Computed values

- HfF4 in its bulk form in C2/c, etch reaction HfF4(s) + NH3(g) → HfF3(NH2)(g) + HF(g): ωB97M-V//r2SCAN+rVV10 (remark: only r2SCAN+rVV10 has a lab check's verdict) overall reaction energy per removed atom 3.91 eV
- clean (2 × 1) Si(001) surface, gain peak (mostly the Si-H stretch of SiH bonded to B, two Si and Sn) in the infrared difference spectrum (after less before, reacting groups only, field normal to the surface, 20 cm-1 line width) of the step BH3(g) → BH2* + H* (at the two atoms of one dimer (bare Si and bare Sn)), simulation cell of 2.4 nm²: r2SCAN+rVV10 (remark: the product may have lower forms) harmonic vibrational wavenumber ν̃ 2078 cm-1
- antipolar orthorhombic (Pbca) HfO2 with Sc on 6.25% of the cation sites and Mo on 3.12% of the cation sites, stress-free, one quasi-random Hf29Sc2MoO64 cell: r2SCAN+rVV10 (remark: not checked against measurements) min(a_pc, b_pc, c_pc) 4.982 Å, intermediate pseudocubic lattice constant 5.042 Å, max(a_pc, b_pc, c_pc) 5.212 Å
- clean Y2O3(111), bixbyite (D5_3) structure, ligand transfer O* + PCl3 → O-PCl2* + Cl*, which hands Cl to a top Y atom (originally bonded to 5 O), cell area 1.94 nm²: RPBE//r2SCAN+rVV10 (remark: not checked against measurements) energy of adsorption before the reaction step (negative if bound) 0.09 eV
- N1 Zr1 in Fm-3m, under [111] uniaxial tensile stress: DFT (r2SCAN) (remark: past the first instability in r2SCAN) transverse strain ε_⊥ orthogonal to [1-10] and the load under an applied tensile strain of 50% -5.1 %
- subsurface interstitial F under the Al/Ni-terminated NiAl(110) surface, the most weakly bound atom of an adsorbed layer of 5.7 F atoms/nm² (4 per cell), with the others left on the surface, most stable site 2.15 to 4.3 Å deep: r2SCAN+rVV10 on rescaled rev-vdW-DF2 geometries (remark: the same calculation in rev-vdW-DF2 missed its lab check on pure metals; metastable, as a structure with a displaced host atom lies over 1 eV lower) relative energy vs. surface F 3.27 eV
- wurtzite BeO, niobium-on-beryllium substitution: DD-RSH-CAM closest niobium–oxygen distance, charge state -3 2.03 Å, Δr(Nb) from the lattice site, q = -3 0.62 Å, closest niobium–oxygen distance, charge state -4 2.08 Å, Δr(Nb) from the lattice site, q = -4 0.63 Å, closest niobium–oxygen distance, charge state -5 2.11 Å, Δr(Nb) from the lattice site, q = -5 0.62 Å
- α-Al2O3 in R-3c, nitrogen-on-oxygen substitution next to a magnesium-on-aluminum substitution, charge -1, spin 1/2, about C1 symmetry, nucleus: O with 4 Al at 1.85 to 1.98 Å, 2.63 Å from the atom with the most spin: hybrid DFT (HSE06) p-orbital spin population in the atom's PAW sphere 0.025 electrons
- single interstitial Ti atom in a-Si3N4, mean over the most stable site of each cell: HSE06 on r2SCAN geometries (remark: not checked against measurements; a learned potential made the glass; the guest binds to a flaw of the glass in some cells) (+/0) charge transition level above the VBM 2.48 eV
- a-InGaZnO (In:Ga:Zn = 10:1:1), Ga atom (bonded to 5 O at 1.81 to 2.07 Å), quenched, defect-free, sample ID 5: HSE06 on r2SCAN geometries (remark: such values missed their lab check; a learned potential made the glass) ⁷¹Ga C_Q -17.5 MHz
- HfO2 with the monoclinic P21/c structure and dual cation substitution by Y (6.25%) and W (3.12%), cell and ions relaxed to zero stress, single Hf29Y2WO64 SQS cell: DFT (r2SCAN) (remark: not checked against measurements) min(a_pc, b_pc, c_pc) 5.128 Å, intermediate pseudocubic lattice constant 5.193 Å, max(a_pc, b_pc, c_pc) 5.309 Å
- P on N's site beside a vacancy of N in free-standing monolayer h-BN: rev-vdW-DF2 (remark: depends on the cell's size; a lower bound, as the guest's own compounds aren't counted; not checked against measurements) neutral formation energy, B-rich, with P from black P 5.47 eV, neutral formation energy, N-rich, with P from black P 10.57 eV